Simulation summary

## uncovered (110) surface of TiO<sub>2</sub> with the rutile structure, ordered monolayer of the thiol C6H6S (R-SH → RS* + H*, R = phenyl, H* on a surface anion), 3.49 molecules per nm², 2 per cell
rev-vdW-DF2 results
remark: this kind of calculation missed its lab check; sensitive to the slab's thickness; such changes were mostly too negative; protons moved, so the layer isn't quite the equation's product
work function shift ΔΦ on coating (vacuum-level step, excluding band bending): -1.06 eV

## bare Ni(111), ordered monolayer of the phosphonic acid C8H19O3P (R-PO(OH)2 → RPO3* + H2, R = octyl), 3.21 molecules per nm², 1 per cell
BEEF-vdW on rev-vdW-DF2 geometries results
remark: this kind of calculation missed its lab check; such changes were mostly too negative
Φ<sub>coated</sub> − Φ<sub>uncoated</sub>: -0.78 eV